Simulation summary

1. CuHf2Bi3 [P-4m2], germanium incorporated on the bismuth sublattice (8-fold site), 1 out of 12: r2SCAN meta-GGA lattice parameter a 4.000 Å, unit-cell edge length c 8.665 Å, average of the 8 shortest interatomic distances from the doping site 2.786 Å, relative change in mean atomic volume -1.819 %
2. orthorhombic MnAl6, silicon incorporated on the aluminum sublattice (site 2 of 3), 2.78% Si doping: r2SCAN meta-GGA lattice parameter a 7.468 Å, b lattice parameter 6.385 Å, unit-cell edge length c 8.728 Å, average of the 11 shortest interatomic distances from the doping site 2.718 Å, relative change in mean atomic volume -0.586 %
3. Th5Pb4 [P63/mcm], As substituting for Pb (9-fold site), 1 in 16: r2SCAN meta-GGA lattice parameter a 9.783 Å, unit-cell edge length c 6.629 Å, average of the 9 shortest interatomic distances from the doping site 3.344 Å, relative change in mean atomic volume -1.218 %
4. CsPdCl3 [Ibam], gallium incorporated on the palladium sublattice, 1 out of 8: DFT (PBEsol) lattice parameter a 10.32 Å, b lattice parameter 13.77 Å, unit-cell edge length c 8.830 Å, average of the 4 shortest interatomic distances from the doping site 2.297 Å, relative change in mean atomic volume 1.040 %